First-principles data

- Pb4Zr3O10 (I4/mmm): GGA-PBEsol computed Eg 2.10 eV